Simulation summary

With transition-state theory on PBEsol with r2SCAN+rVV10's prefactor, we obtain for a single Cu adatom on Cu(111) with a quarter monolayer of O (remark: not checked against measurements; the added element's arrangement is assumed) a per-path rate constant for hopping in the lowest-barrier direction at 25 °C of 0.0011 s⁻¹, a per-path rate constant for hopping in the lowest-barrier direction at 100 °C of 1.7 s⁻¹, a per-path rate constant for hopping in the lowest-barrier direction at 250 °C of 7400 s⁻¹ and a per-path rate constant for hopping in the lowest-barrier direction at 400 °C of 770000 s⁻¹.
Calculations on a single Cu atom adsorbed on the Ru(0001) surface at a biaxial tensile strain of 1.5% with transition-state theory on PBEsol with r2SCAN+rVV10's prefactor (remark: not checked against measurements; only a scale, as the barrier is under 3 kT) yield a per-path rate constant for hopping in the lowest-barrier direction at 400 °C of 2e+11 s⁻¹.
Calculations on a single Ru adatom on the W(110) surface with transition-state theory on RPBE with r2SCAN+rVV10's prefactor (remark: the same calculation in r2SCAN+rVV10 missed its lab check on barriers) yield a per-path rate constant for hopping in the lowest-barrier direction at 25 °C of 0.031 s⁻¹, a per-path rate constant for hopping in the lowest-barrier direction at 100 °C of 18 s⁻¹, a per-path rate constant for hopping in the lowest-barrier direction at 250 °C of 26000 s⁻¹ and a per-path rate constant for hopping in the lowest-barrier direction at 400 °C of 1.4e+06 s⁻¹.